When the etch step (*N)2(*NH)TiF + HF(g) + H2O(g) → (*N)2TiF2···*NH2 + H2O(g) (HF adding across the Ti-N back bond (to *NH), with H2O as the proton's relay; Ti in place of the reacting Si atom) on NH₂/NH-terminated β-Si₃N₄(0001) (6.0 NH₂/nm², 6.0 NH/nm²) (1.50 nm² cell) is calculated with transition-state theory on HSE06-D3(BJ)//r2SCAN+rVV10 (remark: r2SCAN+rVV10 missed its lab check on barriers; a lower path may exist), the log10 of the forward rate constant (s⁻¹) at 25 °C, starting from the adsorbed reactant is -4.1, the log10 of the forward rate constant (s⁻¹) at 250 °C, starting from the adsorbed reactant is 3.2 and the log10 of the forward rate constant (s⁻¹) at 600 °C, starting from the adsorbed reactant is 7.1.

When the reaction O-GaEt2* + H2O2 → O-GaEt(OOH)* + C2H6 (co-reactant's ligand exchange; following O-H* + GaEt3 → O-GaEt2* + C2H6; the grafted Ga is bonded to one O and one OH of the surface) on α-cristobalite SiO2(101) with 4.9 single silanols per nm² (1.63 nm² cell) is calculated with transition-state theory on HSE06-D3(BJ)//r2SCAN+rVV10 (remark: r2SCAN+rVV10 missed its lab check on barriers), the log_10 k(100 °C) for barrier crossing by the adsorbed reactant (k in s⁻¹) is -1.4, the log_10 k(200 °C) for barrier crossing by the adsorbed reactant (k in s⁻¹) is 1.5, the log_10 k(300 °C) for barrier crossing by the adsorbed reactant (k in s⁻¹) is 3.4 and the log_10 k(400 °C) for barrier crossing by the adsorbed reactant (k in s⁻¹) is 4.7.

We ran transition-state theory on rev-vdW-DF2//r2SCAN+rVV10 on the reaction H2O → OH* + H* (dissociative adsorption) on bare p(2×2) reconstruction of Ge(100), dimers buckled (1.28 nm² cell) (remark: r2SCAN+rVV10 missed its lab check on barriers) and found that its base-10 logarithm of the rate constant (s⁻¹) at 300 °C, with the adsorbed state as the initial state is 6.6 and its base-10 logarithm of the rate constant (s⁻¹) at 400 °C, with the adsorbed state as the initial state is 7.4.